LaSbAs₂ (Cm) by r2SCAN+rVV10 → perceptual lightness L* 76, CIE 1976 a* coordinate -2, b* value 0.00, C* 2
AcInO2Se (P21/m) by r2SCAN → occupation n_5f per Ac atom 0.4, centre of gravity of the occupied Ac 5f states with respect to the top of the valence band -2.33 eV, occupation n_2p per O atom 4.8, centre of gravity of the occupied O 2p states with respect to the top of the valence band -2.68 eV, occupation n_4p per Se atom 4.6, centre of gravity of the occupied Se 4p states with respect to the top of the valence band -1.04 eV
Na2WF6 (P42/mnm) by r2SCAN+U → basal-plane hole effective mass 16 m_0, hole effective mass along c 21 m_0
Rb₂Y₂US₆ (C2/m) by r2SCAN+rVV10 → occupation n_4p per Rb atom 6.0, centre of gravity of the occupied Rb 4p states with respect to the top of the valence band -11.20 eV, occupation n_4d per Y atom 1.7, occupation n_6d per U atom 2.3, occupation n_5f per U atom 2.9, centre of gravity of the occupied U 5f states with respect to the top of the valence band -0.70 eV